Q: What does DFT-PBEsol give for ZB GaN containing 8.33% lithium and 16.7% zirconium (cation basis) (stress-free, Ga36Zr8Li4N48 SQS supercell, one configuration) (remark: not checked against measurements)?
A: The lattice parameter a is 4.584 Å.

Q: What does rev-vdW-DF2//r2SCAN+rVV10 give for the etch step (*Ge)Si(OH)3 + HCl(g) → *GeH + SiCl(OH)3(g) (HCl breaking the last Si-Ge back bond) on Ge(111) surface with each topmost Ge atom bonded to one H atom (1.25 nm² slab model) (remark: not checked against measurements)?
A: The reactant adsorption energy (negative if bound) is -0.36 eV, the energy of the separated products relative to the separated reactants is -0.49 eV, the E(adsorbed products) − E(separated reactants) is -0.77 eV and the energy required to desorb the volatile reaction product is 0.28 eV.

Task: estimate the rev-vdW-DF2 result for the reaction Ta(NH3)Cp(CO)4* → Ta(NH3)Cp(CO)3* + CO* on N-terminated ε-TaN(10-11).
Answer: Ta-C bond length in the transition state (breaking bond) 2.95 Å, TS imaginary mode frequency with a frozen slab (absolute value) 196 cm⁻¹, q_Bader(ads) at the TS -3.09 e and zero-point vibrational energy correction to the forward reaction barrier -0.01 eV

Task: estimate the hybrid DFT (HSE06) result for N on O's site next to a vacancy of In in bixbyite In2O3 [Ia-3] (charge +1, spin 1/2, on the In site with 6 O at a mean 2.19 Å, about C1 symmetry, nucleus: In with 5 O at 2.09 to 2.24 Å, 3.45 Å from the atom with the most spin) (remark: this charge is never the stable one).
Answer: ¹¹⁵In nuclear quadrupole coupling constant -152 MHz, η 0.81 and ∫(ρ↑ − ρ↓) dV over the atom's Voronoi cell 0.001 electrons

Task: estimate the rev-vdW-DF2 result for surface-bound PF3 on aluminum-terminated Ni2Al3(10-11) (remark: an adsorbate has partly split; some starts fell apart, so it may be short-lived).
Answer: adsorption zero-point energy difference, adsorbed minus free state -0.02 eV, net atoms-in-molecules (AIM) charge of the adsorbate -1.79 e, work function change upon adsorption at one adsorbate per 1.21 nm² 0.50 eV and highest unscaled harmonic adsorbate frequency ω_max 736 cm⁻¹

Q: What does LAK with a full core hole on r2SCAN geometries give for an O atom (neighbours Ga at 1.86 Å (which has 4 O), Ga at 1.86 Å (4 O), Ga at 1.97 Å (4 O); 2.4 Å from the defect) at an O vacancy (charge 0; the missing O was bonded to 3 Ga; nearest metals Ga at 1.4 Å, Ga at 1.6 Å, Ga at 2.0 Å, Ga at 2.8 Å and Zn at 3.1 Å) in amorphous oxide of Ga and Zn in the atomic ratio 5:1 (broadened by 1 eV, energy scale aligned to the experimental peak of ZnO) (remark: such values missed their lab check; a learned potential made the glass)?
A: The X-ray absorption onset E_onset at the O K edge (0.25 Mb criterion) is 532.53 eV, the center of gravity of the O K-edge absorption from 528 to 548 eV is 538.65 eV, the oxygen K-edge absorption peak energy (1st of 3 peaks) is 534.2 eV, the energy position of oxygen K-edge XANES peak 2 of 3 is 536.7 eV and the energy of the 3rd of 3 absorption maxima at the oxygen K edge is 543.3 eV.

Q: What does r2SCAN+rVV10 give for a surface Si atom (bonded to 2 Si and 4 Ti, and to Si of the adsorbate; 0.1 Å above the adsorbate-free surface's top heavy atom) beside intact adsorbed Si(OEt)4 on clean C54-TiSi2(001) (areal coverage of 0.64 per square nanometer) (remark: the thin slab distorts; the surface is metastable, as it has a lower form)?
A: The minimum Si–Si bond length is 2.57 Å, the maximum bond distance r_max(Si–Si) is 2.61 Å, the minimum Si–Ti bond length is 2.64 Å, the d_max(Si–Ti) is 2.80 Å and the d(Si–Si) to the adsorbate is 2.44 Å.

Q: What does LAK on r2SCAN+rVV10 geometries give for Sb-substituted 2H-WSe2 (P63/mmc, 6.25% of the Se sublattice, 2.0×10²¹ dopants/cm³) (layered crystal in bulk form, neutral dopant superlattice, r2SCAN+rVV10 cell parameters of the undoped host, SOC excluded) (remark: not checked against measurements)?
A: The Fermi level depth below the valence band maximum (undoped host, rigid-band approximation, same hole concentration) is 0.466 eV and the Fermi-level DOS of the undoped crystal in the rigid-band approximation (RBA) at the same hole density p is 1.1e+22 per eV per cm³.

Q: What does hybrid DFT (HSE06) give for regular Si-Si bond + 2 H, near the SiO2/Si0.75Ge0.25(001) interface (Si0.75Ge0.25 strained to Si) (1.5 Å deep in Si0.75Ge0.25, measured from interface 1) (remark: one site in one model; this method missed its lab check)?
A: The isotropic Ge-73 hyperfine coupling constant of the atom with the largest spin density, charge state +1 is -120.1 MHz.

Q: What does PBEsol ΔSCF on HSE06 geometries give for an Al atom (bonded to 4 O at 1.68 to 1.77 Å; 3.4 Å from the defect's centre; 1.5 Å into the amorphous Al2O3 from the interface) at In on Al's site (charge 0; 0.9 Å into the amorphous Al2O3 from the interface) in a stack of a-Al2O3-coated a-InGaZn4O7 (remark: atoms' shifts narrowly missed their lab check; one small model of the interface; the frozen core made Al's shifts 12% off in test molecules)?
A: The Al 2p core-level shift (CLS) referenced to the same atom in the defect-free cell is -0.26 eV, the initial-state contribution to the Al 2p core-level shift relative to the same atom without the defect is -0.22 eV and the screening part of the defect-induced Al 2p core-level shift (same atom, with vs. without the defect) is -0.04 eV.

Task: estimate the DFT (r2SCAN) result for an O atom (bonded to 3 In and 1 Zn; 3.38 Å from the defect) at an O vacancy (charge 0; the missing O was bonded to 2 In and 2 Zn; nearest metals Zn at 1.6 Å, Zn at 1.8 Å, In at 1.8 Å, In at 2.5 Å and Zn at 3.7 Å) in a-InGaZnO (In:Ga:Zn = 3:1:1) (remark: not checked against measurements; a learned potential made the glass; with the core hole its sign may differ).
Answer: initial-state contribution to the O 1s binding energy shift from the average over O atoms in the defect-free film -0.03 eV and initial-state ΔBE(O 1s) vs. the same atom without the defect -0.07 eV

Task: estimate the r2SCAN + T-matrix and Boltzmann transport result for the Ta_Al defect in zinc-blende aluminum arsenide (+2 charge state, 1 × 10²⁰ defects per cm³, excluding phonon scattering by free carriers) (remark: this method missed its lab check on dopants that give free carriers; the defect's scattering is probably a little low).
Answer: lattice thermal conductivity reduction at 300 K 74 % and 300 K thermal resistivity rise due to defects 29 m K/kW

Task: estimate the G0W0@ωB97X-D3(BJ)//ωB97X-D3(BJ) result for gaseous LaCl3(SMe2) (name: trichloro(dimethyl sulfide)lanthanum) (remark: not checked against measurements).
Answer: negative of the energy of occupied level 7 relative to vacuum, counted from the highest, degenerate levels grouped 14.1 eV, negative of the energy of occupied level 8 relative to vacuum, counted from the highest, degenerate levels grouped 15.5 eV, negative of the energy of occupied level 9 relative to vacuum, counted from the highest, degenerate levels grouped 15.9 eV, negative of the energy of occupied level 10 relative to vacuum, counted from the highest, degenerate levels grouped 16.4 eV, negative of the energy of occupied level 11 relative to vacuum, counted from the highest, degenerate levels grouped 20.8 eV and negative of the energy of occupied level 12 relative to vacuum, counted from the highest, degenerate levels grouped 22.8 eV

Task: estimate the rev-vdW-DF2 result for the reaction MoCp(CO)2(NO)* → MoCp(CO)2* + NO* on Mo(321) precovered with 10.8 H per nm² (1.67 nm² cell) (remark: this method missed its lab check on clean surfaces' barriers; a lower path, on which other bonds change too, may exist).
Answer: ETS − E(gas-phase reactant) -3.93 eV

Task: estimate the DFT (r2SCAN) result for La at the Mo(110)/α-Al2O3(0001) coincidence interface with Al-terminated α-Al2O3 (Mo replaced by a solute atom 0.2 Å from the interface, coverage one solute per 0.77 nm², 11 and 4 surface cells matched, relative rotation 7.1°, Al2O3 strained 2.4% and -3.9%) (remark: not checked against measurements; an idealized interface, with no sites tried inside the Al2O3; the cell's two interfaces act on each other across the thin layer; an atom of the other material was displaced; the solute relaxes over 1 Å off that site).
Answer: energy change on moving the solute from a substitutional site in bulk Mo to the segregation site -4.76 eV

Task: estimate the rev-vdW-DF2 result for the reaction Al(CH3)Cl* → AlCl* + CH3* on Al/Ru-terminated RuAl(110) (remark: this method puts whole depositions too far uphill).
Answer: surface reaction energy ΔE, each adsorbate in its own cell -0.10 eV

Task: estimate the HISS result for an As vacancy in the interfacial region of pseudomorphic In0.5Al0.5As on In0.5Ga0.5As(001) (0.7 Å into the In0.5Ga0.5As from interface 1, at a site bonded to 1 Al + 1 Ga + 2 In) (remark: one site in one model; the defect moves or rebonds away from this site; not converged with the cell's size; the same calculation in HSE06 missed its lab check).
Answer: effective correlation energy U (negative for negative-U behavior), charge state -2 -0.17 eV

Task: estimate the r2SCAN+rVV10 result for a Cl atom (in Cl3Ti; bonded to Ti, and to Ti of the surface; one of 2 alike) of the adsorbed product of the step TiCl4 → TiCl3* + Cl* on clean (110) face of TiO2 in the rutile structure (areal coverage of 0.87 per square nanometer) (remark: the product may have lower forms).
Answer: chlorine–titanium bond length 2.43 Å, Cl(adsorbate)-Ti(surface) bond distance 2.52 Å and vertical offset Δz from the highest non-H atom of the pre-adsorption surface 1.2 Å

Q: What does r2SCAN+rVV10 give for the etch step *GaCl2 + *N + HF(g) + HF(g) → *GaCl2-F + *N-H + HF(g), where F is shared with Ga and Ga (HF splitting its H-F bond over GaCl2 and N, with a second HF as the proton's relay) on (0001) surface of GaN with an Cl : top-Ga ratio of 3 : 4 (A = 1.05 nm² per surface cell) (remark: not checked against measurements; other bonds change too; the polar slab has an unscreened field; the product isn't quite the equation's)?
A: The net reaction energy including product desorption, relative to the separated reactants is 0.50 eV and the reaction energy to the adsorbed products, referenced to the separated reactants, excluding desorption is 0.29 eV.

Task: estimate the r2SCAN+rVV10//rev-vdW-DF2 result for N2H4* → NH2NH* + H* on Ir(111) precovered with 7.8 Cl/nm² (lateral cell area: 1.03 nm²) (remark: not checked against measurements; the layer rearranges into a higher form than its reference, and a lower one may exist; the search may have missed a lower arrangement of the layer).
Answer: surface reaction energy ΔE, each adsorbate in its own cell 0.98 eV

Task: estimate the PBEsol on rescaled r2SCAN geometries result for cleavage along the (211) plane of niobium metal (Nb) [#229] (cleaved between atomic layers spaced 1.35 Å apart) (remark: not checked against measurements; may be of another magnetic state).
Answer: relaxed W_sep (1×1 cell, total for the two surfaces) 5.28 J/m^2, unrelaxed work of separation (both surfaces combined) 5.60 J/m^2 and peak cohesive stress in unrelaxed cleavage, approximated by the stress at r2SCAN's peak-stress opening 28.9 GPa

Task: estimate the r2SCAN+rVV10 result for polar o-Hf0.5Zr0.5O2 co-doped on the cation sublattice with La (6.25%) and Ta (6.25%) ((001) film, 0% biaxial strain, Hf14Zr14La2Ta2O64 SQS cell, homogeneous polarization switching with polar and spacer layers interchanged).
Answer: volume per cation site (TS) 34.14 Å^3 and calculated electronic band gap (at the transition state) 4.34 eV

Task: estimate the r2SCAN ΔSCF on r2SCAN+rVV10 geometries result for a C atom (in C6H18N3Zr; bonded to 3 H and N; one of 6 alike) of the adsorbed product of the step O-H* + Zr(NMe2)4 → O-Zr(NMe2)3* + HNMe2 on (010) β-Ga2O3 hydroxylated to 5.8 bridging and 5.8 terminal OH/nm² (areal coverage of 0.73 per square nanometer) (remark: not checked against measurements; the product may have lower forms).
Answer: C 1s core-level shift (CLS) vs. gas-phase Zr(NMe2)4 C bonded to 3 H and N, mean of 8 alike atoms -0.75 eV, initial-state part of the C 1s shift (relative to C bonded to 3 H and N in gaseous Zr(NMe2)4, a mean over 8 such atoms) 0.06 eV and screening contribution to the C 1s CLS vs. C bonded to 3 H and N in gas-phase tetrakis(dimethylamido)zirconium, mean of 8 such atoms -0.81 eV

Q: What does PBEsol ΔSCF on r2SCAN+rVV10 geometries give for a surface N atom (bonded to 2 H and 3 Ti; donating 2 H bonds to N; 0.2 Å above the adsorbate-free surface's top heavy atom) beside adsorbed atomic H on fully NH-covered TiN(111), with NH on the N sites that continue the bulk lattice (areal coverage of 1.08 per square nanometer) (remark: its lab check passed, but had no case like this; an idealized termination; the hole is probably overscreened in this small cell)?
A: The N 1s core-level binding energy (CLBE, Fermi-level reference, aligned to one measured peak) is 398.35 eV and the XPS chemical shift of N 1s from the substrate component is 0.92 eV.